First-principles data

1. BeAu (No. 221), (211) slab: r2SCAN meta-GGA workfunction 4.73 eV